Crystal & Space group & Functional & ρλ perpendicular to the c-axis [10⁻¹⁶ Ω m²] & ρλ along the c-axis [10⁻¹⁶ Ω m²] \\
\hline
Pt2Cu & I4/mmm & DFT-PBEsol & 4.871 & 7.430 \\